PET-OMAD-S+D3(BJ) (machine-learned potential) predicts that HfSnS2Se2 [Pm] has a lowest zone-center optical phonon frequency (negative if imaginary) of 53.50 cm^-1.